Computed values

Formula & Space group & System & Theory & Remark & Result \\
\hline
Cu & Fm-3m & cleavage through a sheet of Ti on Cu sites in the (100) plane, 3.92 Ti per nm² or 1 per 4 primitive cells of the plane, neutral cell, cut between atomic planes 1.79 Å apart & r2SCAN & not checked against measurements & rigid ΔW_sep per Ti atom (doped minus pure crystal) 0.31 eV; peak tensile stress in unrelaxed cleavage 23.7 GPa; relative change in cohesive strength (peak traction) vs. the pure crystal 0.8 % \\
Sn migration along the fcc Rh Σ11 (113)[1-10] symmetric tilt GB & - & - & PBEsol & the same calculation in r2SCAN missed its lab check & E_m of the substitutional Sn–Rh vacancy pair along [1-10] 1.43 eV; E_m of the substitutional Sn–Rh vacancy pair along [33-2] 2.26 eV \\
baddeleyite-type hafnium oxide & - & oxygen divacancy, on the O site with 4 Hf neighbours at a mean 2.20 Å and the O site with 3 Hf neighbours at a mean 2.08 Å, net spin 1 μB at charge +1 and 0 μB at charge 0 & HISS & the host also self-traps holes; such values missed their lab check & vertical emission energy for radiative capture of a hole by the defect in charge state 0 3.97 eV; vertical valence-band-to-defect transition energy, initial charge +1 5.60 eV \\
amorphous mixed oxide of indium, gallium and zinc in the atomic proportions 2:1:3 & - & Zn atom (bonded to 4 O; 2.95 Å from the defect) at an O vacancy holding two H (charge +2; as one H on metal and a hydroxyl; the missing O was bonded to 3 In and 1 Zn; nearest metals In at 2.1 Å, In at 2.1 Å, Zn at 2.5 Å, In at 2.6 Å and Zn at 3.2 Å) & r2SCAN & not checked against measurements; a learned potential made the glass; without the cell's charged background, about 0.2 eV higher per unit of positive charge; with the core hole its sign may differ & initial-state Zn 1s binding energy relative to the average for zinc in the defect-free film 0.27 eV; Zn 1s binding energy shift in the initial-state approximation, relative to the same atom without the defect 0.20 eV \\
initially bare Si(100), with buckled dimers (p(2×2)), then modified (added Cl: 10.2 per nm²) & - & recoil ejection of Si from the surface, kick along the outward normal to the Si atom and not to its ligands, which has 1 Si-Si and 3 Si-Cl bonds to the surface or its ligands and lies 1.03 Å below the highest atom, 1.18 nm² cell at 0 K & HSE06 on r2SCAN geometries & the same calculation in r2SCAN missed its lab check on differences between elements' cohesive energies & ΔE for removal of neutral Si to infinity (all atoms frozen) 13.10 eV \\
gaseous Ge(dmae)2 & - & name: bis(2-dimethylaminoethoxo)germanium & binary-encounter-Bethe (BEB) theory on G0W0 levels//ωB97X-D3(BJ) & not checked against measurements & Maxwellian electron-impact ionization rate coefficient at T_e = 2 eV 1.4e-15 m³/s; Maxwellian electron-impact ionization rate coefficient at T_e = 3 eV 9.3e-15 m³/s; Maxwellian electron-impact ionization rate coefficient at T_e = 5 eV 5.3e-14 m³/s; Maxwellian electron-impact ionization rate coefficient at T_e = 10 eV 2.6e-13 m³/s \\
one excess H₂O, molecular or hydrolysed into two hydroxyls, in a-InGaO (In:Ga = 3:1) & - & mean over sites beside voids, Fermi level at the conduction band minimum, against water vapour & HSE06 (relaxed in HSE06) & a learned potential made the glass; not checked against measurements, and a related check on crystals missed; without dispersion & E_f at q = 0, intact molecule -0.22 eV \\
amorphous SiCN:H with a hydrogen content of 21 at.% (simulation cell Si46N32C26H28) & - & reaction Si-H + H2 → Si-H + H2 of one molecule with one Si-H bond, at one 1.47 Å bond picked for a low transition state, with the attacked Si bonded to 1 H, 2 N and 1 C, and the leaving H to 1 Si, before the molecule comes & r2SCAN+rVV10 & the glass is a bond-switching model & Bader charge on the attacked Si atom 2.86 e; q_Bader(leaving H) -0.67 e \\
CH2CCHC(ads) → CHCCHC(ads) + H(ads) on Al/Cu-terminated θ-CuAl2(101) & - & - & rev-vdW-DF2 & not checked against measurements & ΔE_rxn (species adsorbed separately) 0.65 eV \\
Al(N(CH3)3) adsorbed on Al-terminated D023-ZrAl3(110) & - & - & rev-vdW-DF2 & - & net QTAIM charge on the adsorbate 0.29 e; ΔΦ_ads at an area of 1.47 nm² per adsorbate -1.11 eV; wavenumber of the stiffest harmonic adsorbate mode 3033 1/cm \\
Ti diffusion along the (21-31) twin boundary in hcp Ru & - & - & RPBE & the same calculation in r2SCAN missed its lab check & segregation energy from the Ru lattice interior, most stable bulk site as reference (negative = stable segregation) -0.48 eV \\
gas-phase dissociative electron attachment e⁻ + Zr(NCO)(NMe2)3 → Zr(NCO)(NMe2)2⁻ + NMe2 & - & - & ωB97M-V//ωB97X-D3(BJ) & not checked against measurements & thermodynamic energy threshold E_thr at 0 K 3.38 eV \\
aqueous-phase reaction of HF, aided by H3O⁺, with the silicon nitride model compound SiF3-NHSi(NH2)3 to break the Si–N bond & - & 3 further explicit waters, etchant at 1 mol/L, its parts already together, associative path & LC-ωPBE-D3(BJ)/SMD//B3LYP-D4 & this method missed its lab check; the change with temperature is unreliable; ωB97M-V's Si-N barriers are far below those from measured etch rates & log10 k (Eyring, per bond, k in s⁻¹, 80 °C, 1 M preassociated etchant) 6.9 \\
titanium nitride & #225 & Rh diffusing by the vacancy mechanism, on Ti's site, paired with a vacancy of Ti, rich limits set by the pure elements or spontaneous vacancies, ignoring other compounds & RPBE on r2SCAN geometries & the same calculation in r2SCAN missed its lab check; diffusion in real samples may be far faster & activation energy of diffusion with equilibrium vacancies, Ti-rich 4.02 eV; activation energy of diffusion with equilibrium vacancies, N-rich 2.26 eV \\
gas-phase reaction SiH2ClN(CH3)2 + HCl → SiHCl2N(CH3)2 + H2 & - & - & ωB97X-D3(BJ) & - & activation entropy at 298 K and 1 bar relative to the separated reactants on the singlet surface -142.6 J/(mol K); ZPE contribution to ΔH‡ relative to the separated reactants on the singlet surface 3.9 kJ mol⁻¹ \\
4H-silicon carbide & - & substitutional Mg on the Si site paired with substitutional vanadium on the Si site, 4H polytype, charge -1, on the Si site with 4 C at 1.88 to 1.89 Å and the Si site with 4 C at 1.89 to 1.90 Å, atom: C with 1 V at 1.82 Å, 2 Si at 1.86 Å and 1 Mg at 2.14 Å, 1.8 Å from the defect & r2SCAN ΔSCF & such values missed their lab check & C 1s XPS chemical shift vs. the equivalent site in the defect-free crystal -0.93 eV; C 1s BE shift referenced to the mean over C sites in the pristine host -0.96 eV; initial-state contribution to the C 1s core-level shift relative to the same site in the perfect crystal -0.56 eV; final-state contribution to the C 1s core-level shift relative to the same site in the perfect crystal -0.37 eV \\
trinickel silicide & #221 & Ar bound to the Si vacancy, Ar next to 12 Ni, including the vacancy's formation, Ar taken from Ar gas, removed Si referred to the pure element & r2SCAN & not checked against measurements & E_sol (no ZPE) 8.97 eV; heat of solution with zero-point correction 9.00 eV \\
wurtzite aluminum nitride & #186 & substitutional Ge on the Al site paired with substitutional Hf on the Al site, charge +1, spin 1/2, about C1 symmetry, nucleus: Ge with 4 N at 1.91 to 1.94 Å, part of the defect and with the most spin & r2SCAN on HSE06 geometries & this charge is never the stable one; the isotropic part lacks core polarization & a_iso(⁷³Ge) -133 MHz; ⁷³Ge axial hyperfine parameter b (defined by A∥ = a + 2b) -9.13 MHz \\
α-germanium selenide & #62 & substitutional vanadium on the Ge site & r2SCAN+rVV10 with HSE06 band edges & a further charge may be stable; a charge may not be stable; this method missed its lab check & minimum stable charge q_min -2 e \\
β-phase Si3N4 (0001) surface with areal densities of 6.0 NH2/nm² and 6.0 NH/nm² & - & band of the antisymmetric Si-N stretch of NH bonded to two Si (3 modes per cell) at the reacting site before the step N-H* + HfI4 → N-HfI3* + HI, 1.5 nm² cell & r2SCAN+rVV10 & - & avg. bond length (stretching bonds) 1.709 angstrom; Cartesian force constant of the bonded pair projected onto the bond axis 20.4 eV/Å² \\
bare NiAl(110) surface & - & ordered monolayer of the phosphonic acid C11H25O3P (R-PO(OH)2 → RPO3H* + ½ H2, R = undecyl), 4.33 molecules per nm², 1 per cell & rev-vdW-DF2 & this kind of calculation missed its lab check & coating thickness t (highest atom of the surface before coating to highest atom of the monolayer, H ignored) 14.5 angstrom \\
Ir(CH2CHCH2) on N-precovered Ir(111) (5.8 N/nm²) & - & 1.03 nm² cell & rev-vdW-DF2 & this method missed its lab check on clean surfaces & formation energy, ΔE_form, using solid Ir, CH4 gas and H2 gas as references 3.24 eV; adsorption energy relative to that on the clean surface (positive = destabilized) 0.36 eV \\
product complex of the gas-phase ligand exchange Al(CH3CH(CH3)O)(CH3)2 + GeH4 → AlH(CH3)2 + GeH3OCH(CH3)2 & - & singlet & r2SCAN-D4//ωB97X-D3(BJ) & not checked against measurements & ΔH_298 with respect to the isolated reactants 22.7 kJ mol⁻¹ \\
gas-phase dissociative electron attachment e⁻ + TiF4(NCMe) → TiF3(NCMe)⁻ (rearranged) + F & - & NCMe: acetonitrile & ωB97M-V//ωB97X-D3(BJ) & not checked against measurements & thermodynamic energy threshold E_thr at 0 K 3.42 eV \\